Simulation summary

formula, case, functional, result
third transition state in the aqueous cleavage of the Si-N bond of Si(NH2)2(OH)-NHSiH3 (a cluster model of silicon nitride) by HF with HCl, "3 further explicit waters, etchant at 1 mol/L, its parts already together, associative path; at this point: H transfer", B3LYP-D4/C-PCM, Si-N bond distance (bond to the leaving group) 1.822 Å; absolute value of the imaginary frequency 536 1/cm
second transition state in the aqueous cleavage of the Si-N bond of Si(OH)2F-NHSiH3 (a cluster model of silicon nitride) by acid hydrolysis with H3O⁺, "3 further explicit waters, etchant at 1 mol/L, associative path; at this point: H transfer", B3LYP-D4/C-PCM, Si-N bond distance (bond to the leaving group) 1.963 Å; absolute value of the imaginary frequency 315 1/cm
third intermediate in the aqueous cleavage of the Si-N bond of Si(NH2)2F-NHSiH3 (a cluster model of silicon nitride) by HCl, "3 further explicit waters, etchant at 1 mol/L, its parts already together, associative path; at this point: adduct", B3LYP-D4/C-PCM, "Si-N bond distance (bond to the leaving group) 1.942 Å; new-bond length d(Si–O) 1.649 Å; ∠(new bond, bond to LG) 95 deg"
second intermediate for Si-N bond breaking in Si3N4 wet etching by aqueous H3PO4 (cluster model Si(NH2)2(OH)-NH2), "3 further explicit waters, etchant at 1 mol/L, associative path; at this point: adduct", B3LYP-D4/C-PCM, Si-N bond distance (bond to the leaving group) 1.941 Å
reactant complex of the gas-phase reaction Si(CH3)3(N(CH3)2) + B(OH)(OSiH3)2 → Si(CH3)3(OB(OSiH3)2) + HN(CH3)2, singlet; second reactant: a molecular model of boron's hydroxyl; surface modeled: silica, ωB97X-D3(BJ), Si-N bond length (bond that breaks during the reaction) 1.76 Å; Mayer bond order (MBO) of the Si–N bond cleaved during the reaction 0.94; H-O bond length (bond that breaks during the reaction) 1.00 Å; Mayer bond order (MBO) of the H–O bond cleaved during the reaction 0.85; Si-O internuclear distance for the bond formed in going from reactants to products 3.62 Å; Si-O MBO (bond formed on reaction) 0.00